Computed values

Formula; Symmetry; System; Theory; Result
IrMoO6Ru; P3m1; neutral Ru vacancy, 36-atom host supercell; DFT-r2SCAN; "near-Fermi-level density of states (DOS, window half-width ≈ 0.4 eV) 0.257 states/eV per atom; spin polarization near E_F 33.89 %; total spin moment m_s of the cell 6.537 μB; maximum local spin moment 1.299 μB"
LaLi2NaP2; P-3m1; (11-20) surface plane, 8.6 Å thick film; HSE12; calculated electronic band gap 1.92 eV